First-principles data

1. SiN:H (Si-rich, amorphous, H content 13 at.%, model Si52N56H16), reaction Si-Si + HCl → Si-Cl + H-Si of one molecule with one Si-Si bond, at one 2.6 Å bond picked for a low product, with the attacked Si bonded to 2 N and 2 Si, and the leaving Si to 1 N and 3 Si at angles of 109°, 112° and 126° to the bond, before the molecule comes: r²SCAN+rVV10 (remark: the glass is a bond-switching model) Bader charge on the attacked Si atom 1.58 e, net Bader charge on the departing Si 0.91 e